DFT results

Calculations on ThCu₂ (P6/mmm) with DFT (r2SCAN) yield a crystallographic density Dx of 10.36 g/cc, a cohesive energy per atom of 4.76 eV per atom and a total DOS at the Fermi energy of 0.61 per eV per atom. With DFT (r2SCAN), we obtain for LaNiSn (Pnma) a crystallographic density Dx of 7.81 g/cc, an energy above the lowest-energy combination of other phases of 3 meV/atom, a cohesive energy per atom of 4.60 eV per atom and a total DOS at the Fermi energy of 0.68 per eV per atom. Calculations on Re₂Os₂Pt (Cmcm) with DFT (r2SCAN) yield a crystallographic density Dx of 21.86 g/cc, an energy above the lowest-energy combination of other phases of 12 meV/atom, a cohesive energy per atom of 7.54 eV per atom and a total DOS at the Fermi energy of 0.46 per eV per atom. With optB86b-vdW, we obtain for InSnF3 (R-3) a crystallographic density Dx of 4.88 g/cc and an energy above the lowest-energy combination of other phases of 32 meV/atom. With DFT (r2SCAN), we obtain for Sr (Fm-3m) (no spin) a crystallographic density Dx of 2.56 g/cc, a cohesive energy per atom of 1.79 eV per atom and a total DOS at the Fermi energy of 1.539 per eV per atom. Experimentally, Sr (Fm-3m) has a density of 2540 kg/m³ (293 K) and a cohesive energy of 163.6 kJ/mol, or 1.696 eV per atom (standard enthalpy of atomisation). With DFT (PBE), we obtain for cubic zirconium(III) nitride a crystallographic density Dx of 7.21 g/cc, a cohesive energy per atom of 7.47 eV per atom and a total DOS at the Fermi energy of 0.34 per eV per atom. In the lab, it shows a density of 7.349 g/cm³ (NaCl type, X-ray density) and a cohesive energy of 7.52 eV per atom (NaCl type). With DFT (r2SCAN), we obtain for SrSnN₂ (I4̄2d) a crystallographic density Dx of 5.72 g/cc, an energy above the lowest-energy combination of other phases of 0 meV/atom and a cohesive energy per atom of 4.15 eV per atom. Calculations on LaTaO₂F₄ (P6₃/m) with DFT (r2SCAN) yield a crystallographic density Dx of 6.13 g/cc and a cohesive energy per atom of 6.47 eV per atom. Calculations on ThMgAg₂Pb₂ (Pmn2₁) with DFT (r2SCAN) yield a crystallographic density Dx of 9.71 g/cc, an energy above the lowest-energy combination of other phases of 120 meV/atom, a cohesive energy per atom of 3.34 eV per atom and a total DOS at the Fermi energy of 0.21 per eV per atom. Calculations on LiIrB (Fddd) with DFT (PBE) yield a crystallographic density Dx of 9.35 g/cc, an energy above the lowest-energy combination of other phases of -143 meV/atom, a cohesive energy per atom of 5.58 eV per atom and a total DOS at the Fermi energy of 0.10 per eV per atom. With DFT (r2SCAN), we obtain for CaAg₂ (Imma) a crystallographic density Dx of 6.15 g/cc, an energy above the lowest-energy combination of other phases of -27 meV/atom, a cohesive energy per atom of 2.89 eV per atom and a total DOS at the Fermi energy of 0.35 per eV per atom. Calculations on Mg₃ZnO₄ (I4/mmm) with DFT (r2SCAN) yield a crystallographic density Dx of 4.46 g/cc, an energy above the lowest-energy combination of other phases of 22 meV/atom and a cohesive energy per atom of 4.86 eV per atom. With DFT (r2SCAN), we obtain for CuGaCl₄ (P4̄2c) a crystallographic density Dx of 1.41 g/cc, an energy above the lowest-energy combination of other phases of 42 meV/atom and a cohesive energy per atom of 3.06 eV per atom. Calculations on KBa3SbO6 (R-3c) with DFT (r2SCAN) yield a crystallographic density Dx of 5.79 g/cc, an energy above the lowest-energy combination of other phases of -73 meV/atom and a cohesive energy per atom of 4.88 eV per atom. With DFT (r2SCAN), we obtain for Ni5Al3Si7 (I-4m2) a crystallographic density Dx of 4.74 g/cc, a cohesive energy per atom of 4.94 eV per atom and a total DOS at the Fermi energy of 0.20 per eV per atom. Calculations on LaGa₂ (P6/mmm) with DFT (PBE) yield a crystallographic density Dx of 6.38 g/cc, an energy above the lowest-energy combination of other phases of -67 meV/atom, a cohesive energy per atom of 3.86 eV per atom and a total DOS at the Fermi energy of 0.53 per eV per atom.